Ba3CaSbTe2Cl (Immm) / HSE06 / ΔEf -1.84 eV/atom
VTi₃C₂Ge₂ (P3m1) / HSE06 / ΔEf -0.84 eV/atom
PtSnZr₂Se₄Te₄ (Cm) / LDA (remark: doubtful: it includes the strain energy of another functional's geometry) / ΔEf -0.66 eV/atom
Sn₄In₂Pd₃Ni₃ (Imm2) / r²SCAN+rVV10 / ΔEf -0.36 eV/atom
MgB₂F₈ (C2/m) / r²SCAN+D3(BJ) / ΔEf -3.30 eV/atom
InYS₃ (Pnma) / r²SCAN+SOC / ΔEf -1.56 eV/atom
CuK₄RbSb₂ (R3̄m) / PBEsol+D3 / ΔEf -0.39 eV/atom
AlIr₂Nb (Fm3̄m) / RPA@r²SCAN / ΔEf -0.53 eV/atom
Mn3Co (P63/mmc) / vdW-DF2 / ΔEf -0.04 eV/atom
Mg2SiTe2Se2 (Fmm2) / AM05 (remark: doubtful: it includes the strain energy of another functional's geometry) / ΔEf -0.65 eV/atom
BiSrRaAsO₆ (R3) / HSE06 / ΔEf -1.88 eV/atom
Zr₂CS (R3m) / SCAN / ΔEf -1.56 eV/atom
LiZrMg₂ (P4/mmm) / LDA / ΔEf 0.00 eV/atom
ordered Zn₀.₅Cd₀.₅SiP₁.₅As₀.₅ (P1) / PET-OMAD-S (machine-learned potential) / ΔEf -0.22 eV/atom
Al₃Rh (P6₃/mmc) / LDA / ΔEf -0.65 eV/atom
Sr₂SCl₂ (P3̄m1) / rev-vdW-DF2 / ΔEf -2.51 eV/atom